## Hf4AuZnC2 [P-6m2], neutral Zn-on-Hf antisite (site 1 of 2), 32-atom cell, from the pure elements
OFR2 results
remark: doubtful: it includes the strain energy of another functional's geometry
defect formation energy: 2.93 eV

## VFe4Al3 [P4/mmm], Sn substituting for Al (site 2 of 2), 1 in 12
DFT-PBEsol results
remark: doubtful
net spin moment of the cell: 4.754 μB